DFT results

Within DFT-r2SCAN, a (010)-oriented surface of Pd₈AgZn₂ in Immm, #71 (thickness t = 10.3 Å) is found to have a surface energy of 1.59 J/m2.
Within DFT-r2SCAN, a (101)-oriented surface of MnAu₄Ag in P4/mmm, #123 (thickness t = 9.4 Å) (remark: not the ground state; doubtful) is found to have a D(E) averaged from about 0.2 eV below to about 0.2 eV above E_F of 0.351 states/eV per atom and a spin polarization near E_F of -0.73 %.